1. Pb2CdBr6 in P3m1: rev-vdW-DF2 m_e* 0.42 m_0
2. mercury zinc sulfide (HgZnS2) in P3m1, #156: PBE m_e* 0.06 m_0
3. wurtzite MgSe, +1.8% shear strain between [0001] and [11-20]: GLLB-SC hole effective mass (harmonic mean over directions) 0.679 m_0
4. LiPSe2 in Cc, #9: PBE θ_D from the mean sound velocity 224.9 K
5. NiAs-type PtSn in P63/mmc, #194: LDA (VWN)+SOC DOS near E_F (about ±0.2 eV) 0.382 states/eV per atom, average Fermi velocity 9.191 10⁵ m/s
6. MoSSe, sheet: LAK (remark: doubtful) E_vac − E_VBM 6.20 eV
7. CrGeTe3, sheet: PBEsol magnetization M 0.60 μB per atom
8. Ga2O3 in Pbcn: LDA calculated min. direct gap 2.637 eV; vs measured: Ga2O3 (β, C2/m): smallest direct gap = 4.9 eV (ARPES)
9. LaSi2NbO8 in I-4m2: PBEsol (remark: doubtful: it includes the strain energy of another functional's geometry) formation energy -2.86 eV/atom
10. intermetallic LuYOsCu in F-43m, #216, on the lattice of LuYOsAg: PBE DOS near E_F (about ±0.2 eV) 0.596 states/eV per atom, average Fermi velocity 5.215 10⁵ m/s
11. Ge9Si in I-4m2, #119, +0.75% shear strain between [100] and [001]: PBEsol mean distance to the closest neighbouring atom 2.437 angstrom, d_min(Ge–first shell) 2.412 angstrom, maximum distance from Ge to its first-shell neighbors 2.459 angstrom
12. Mo2Se3Te in Pmn21, #31: PBE+D3(BJ) unit-cell parameter a 3.331 angstrom, lattice parameter b 13.10 angstrom, unit-cell edge length c 5.757 angstrom, ρ 7.357 g/cc, mean distance to the closest neighbouring atom 2.560 angstrom
13. K2PtF4 in Fmmm: LDA (remark: doubtful: it relaxed to a cell whose proportions differ from the given one's by over 8%) formation energy -2.20 eV/atom
14. FeO in Fm-3m, +2.4% biaxial strain in the (111) plane: r2SCAN calculated band gap 0.00 eV
15. sodium tantalum niobium oxide (Na2TaNbO6) in Pmm2, #25, at 12 GPa: r2SCAN (remark: doubtful) shortest interatomic distance involving Nb 1.846 angstrom
16. intermetallic W3Mn in R-3m, #166, on the lattice of W3Re: PBEsol mean distance to the closest neighbouring atom 2.715 angstrom, average Mn-site bond length (8 nearest neighbors) 2.717 angstrom